compound  symmetry  functional  lattice constant a [Å]  unit cell dimension c [Å]  density ρ [g/cm^3]  mean nearest-neighbor separation [Å]  average bond length from Pt to its 12 closest atoms [Å]
tetragonal Pt<sub>4</sub>W  I4/m  r2SCAN meta-GGA  6.253  3.906  20.96  2.743  2.789